First-principles data

1. bare amorphous InGaZnO4, surface Ga atom (bonded to 4 O, and to N of the adsorbate; 1.7 Å below the adsorbate-free surface's top heavy atom) beside intact adsorbed HfCp(NMe2)3, coverage 0.86 per nm²: r²SCAN ΔSCF on r²SCAN+rVV10 geometries (remark: its lab check passed, but had no case like this; one small patch, and a learned potential made the glass; its calibration, in a metal, may not carry over) Ga 2p3/2 XPS binding energy referred to the vacuum level of the surface before adsorption and calibrated to a single measured peak 1122.82 eV